DFT results

amorphous In-Ga-Zn oxide (In:Ga:Zn = 1:4:1), O atom (neighbours Ga at 1.80 Å (which has 4 O), Ga at 1.81 Å (4 O), Ga at 2.00 Å (4 O); 2.34 Å from the defect) at interstitial H (charge -1; as H on metal; nearest metals Ga at 1.6 Å, Zn at 1.8 Å, Ga at 2.8 Å, Ga at 2.9 Å and Ga at 3.0 Å); LAK ΔSCF on r2SCAN geometries (remark: not checked against measurements; a learned potential made the glass; usually not the lowest form at this charge; without the cell's charged background, about 0.2 eV higher per unit of positive charge); O 1s BE shift vs. mean O BE of the defect-free film: -0.15 eV
amorphous ternary oxide containing indium and zinc in a mole ratio of 1 to 5, O atom (neighbours Zn at 1.97 Å (which has 4 O), Zn at 2.01 Å (4 O), Zn at 2.01 Å (4 O), Zn at 2.10 Å (4 O); 2.02 Å from the defect) at an O vacancy (charge +2; the missing O was bonded to 4 Zn; nearest metals Zn at 1.9 Å, Zn at 2.0 Å, Zn at 2.1 Å, Zn at 2.9 Å and Zn at 3.3 Å); r2SCAN ΔSCF (remark: not checked against measurements; a learned potential made the glass; without the cell's charged background, about 0.2 eV higher per unit of positive charge); O 1s BE shift vs. mean O BE of the defect-free film: 0.45 eV
monoclinic HfO2 (P21/c), Mg on Hf's site next to Sn on Hf's site, charge -2, atom: O with 2 Hf at 2.09 to 2.21 Å, 1 Sn at 2.12 Å and 1 Mg at 2.28 Å, 2.1 Å from the defect; r2SCAN ΔSCF (remark: such values missed their lab check); O 1s XPS chemical shift vs. the equivalent site in the defect-free crystal: -0.74 eV; O 1s core-level binding energy shift relative to the average over O sites in the perfect crystal: -0.49 eV; initial-state term of ΔE_B(O 1s) (defective minus perfect crystal, same site): -0.71 eV; final-state contribution to the O 1s core-level shift relative to the same site in the perfect crystal: -0.03 eV
Si(110)–SiO2 interface, O atom (bonded to 2 Si at 1.62 to 1.66 Å with an angle of 136°; 3.8 Å from the defect's centre; 0.2 Å into the amorphous SiO2 from the interface) at interstitial H (charge -1; 1.3 Å into the amorphous SiO2 from the interface) in a stack; r2SCAN ΔSCF on HSE06 geometries (remark: atoms' shifts narrowly missed their lab check; one small model of the interface); E_B(O 1s, with defect) − E_B(O 1s, same atom without defect): -0.23 eV
amorphous mixed oxide of indium, gallium and zinc in the atomic proportions 2:3:1, O atom (neighbours In at 2.08 Å (which has 4 O), In at 2.10 Å (6 O), In at 2.15 Å (5 O); 2.6 Å from the defect) at an O vacancy holding two H (charge 0; as two H on metals; the missing O was bonded to 2 In and 2 Ga; nearest metals Ga at 2.2 Å, In at 2.3 Å, In at 2.4 Å, Ga at 2.5 Å and In at 3.4 Å); LAK ΔSCF on r2SCAN geometries (remark: not checked against measurements; a learned potential made the glass); O 1s BE shift vs. mean O BE of the defect-free film: -1.13 eV
a-Si2N2O carrying 1.7 NH2, 3.4 OH and 3.4 NH groups per square nanometre, O atom (in HO2; bonded to O, and to Si of the surface) of the adsorbed product of the step NH2* + H2O2 → OOH* + NH3, surface coverage 0.85 nm⁻²; PBEsol ΔSCF on r2SCAN+rVV10 geometries (remark: not checked against measurements; one small patch, and a learned potential made the glass; the surface is metastable, as it has a lower form; the product may have lower forms; less sure, as electrons probably drifted into a level that the hole pulls down); O 1s CLS vs. gaseous H2O2 (O site bonded to H and O): -2.66 eV
amorphous Al2O3 capped with amorphous ZrO2, O atom (bonded to 3 Zr at 2.04 to 2.30 Å; 1.7 Å from the defect's centre; 5.6 Å into the amorphous ZrO2 from the interface) at an O vacancy (charge +2; 5.6 Å into the amorphous ZrO2 from the interface) in a stack; PBEsol ΔSCF on HSE06 geometries (remark: atoms' shifts narrowly missed their lab check; one small model of the interface; includes a wider rearrangement of the stack); O 1s core-level shift with respect to the mean binding energy in the interior of a-ZrO2 without the defect: 0.21 eV; O 1s core-level shift in the initial-state approximation, relative to the average for atoms inside the amorphous ZrO2 in the absence of the defect: 0.32 eV; core-hole screening part of the oxygen 1s XPS peak shift from the mean position inside the defect-free amorphous ZrO2 layer: -0.11 eV
amorphous ternary oxide containing indium and zinc in a mole ratio of 2 to 1, O atom (neighbours Zn at 1.88 Å (which has 5 O), Zn at 1.90 Å (4 O), In at 2.05 Å (5 O)), defect-free, melt-quenched sample 8; r2SCAN ΔSCF (remark: not checked against measurements; a learned potential made the glass); O 1s BE shift vs. mean O BE of the defect-free film: -0.64 eV